At the PBEsol at r2SCAN's lattice level, Be on Al's site next to Ti on Al's site in wurtzite AlN [P63mc] (charge +1, Cs symmetry, atom: the defect's Be, with 3 N as neighbours) shows an Einstein frequency along the stiffest axis (all other atoms fixed) of 645 1/cm.
According to r2SCAN, Ca on Ga's site next to F on N's site in wurtzite GaN [P63mc] (charge +1, Cs symmetry, atom: the defect's F, with 3 Ga and 1 Ca as neighbours) has an Einstein frequency along the stiffest axis (all other atoms fixed) of 363 1/cm, an Einstein wavenumber along the intermediate principal axis (all other atoms fixed) of 268 1/cm and an Einstein wavenumber along the softest principal axis (all other atoms fixed) of 231 1/cm.
At the r2SCAN level, an O–F defect pair (O_C–Fᵢ) in 4H-SiC (4H polytype, charge 0, Cs symmetry, atom: the defect's F, with 2 Si and 1 O as neighbours) (remark: may depend on the cell's size and k-points) shows an Einstein frequency along the stiffest axis (all other atoms fixed) of 531 1/cm, an Einstein wavenumber along the intermediate principal axis (all other atoms fixed) of 424 1/cm and an Einstein wavenumber along the softest principal axis (all other atoms fixed) of 273 1/cm.
At the r2SCAN level, a N–vacancy defect pair (N_O–V_O) in rutile SnO₂ (charge +1, Cs but nearly C2v symmetry, atom: the defect's N, with 3 Sn as neighbours) shows an Einstein frequency along the stiffest axis (all other atoms fixed) of 798 1/cm, an Einstein wavenumber along the intermediate principal axis (all other atoms fixed) of 660 1/cm and an Einstein wavenumber along the softest principal axis (all other atoms fixed) of 240 1/cm.
According to r2SCAN, an Al–Cr defect pair (Al_Si–Crᵢ) in diamond cubic Si [Fd3̄m] (charge 0, C3v symmetry, atom: the defect's Al, with 4 Si and 1 Cr as neighbours) has an Einstein frequency along the stiffest axis (all other atoms fixed) of 436 1/cm, an Einstein wavenumber along the intermediate principal axis (all other atoms fixed) of 278 1/cm, an Einstein wavenumber along the softest principal axis (all other atoms fixed) of 275 1/cm and an ωE (stiffest axis, all other atoms clamped, 64-site cell, 1 k-point) of 442 1/cm.
According to r2SCAN, a Mg–N defect pair (Mg_Al–N_O) in alpha-Al₂O₃ [R3̄c] (charge +3, C1 symmetry, atom: the defect's N, with 2 O and 1 Mg as neighbours) has an Einstein frequency along the stiffest axis (all other atoms fixed) of 934 1/cm, an Einstein wavenumber along the intermediate principal axis (all other atoms fixed) of 748 1/cm and an Einstein wavenumber along the softest principal axis (all other atoms fixed) of 396 1/cm.
According to RPBE at r2SCAN's lattice, a F–P defect pair (F_O–P_Si) in sinoite (Si₂N₂O) (charge 0, C1 symmetry, atom: the defect's F, with 1 Si as neighbours) has an Einstein frequency along the stiffest axis (all other atoms fixed) of 697 1/cm.
According to r2SCAN, a Be–C defect pair (Be_B–C_B) in cubic BN (charge 0, Cs symmetry, atom: the defect's C, with 4 N as neighbours) has an Einstein frequency along the stiffest axis (all other atoms fixed) of 990 1/cm, an Einstein wavenumber along the intermediate principal axis (all other atoms fixed) of 938 1/cm and an Einstein wavenumber along the softest principal axis (all other atoms fixed) of 920 1/cm.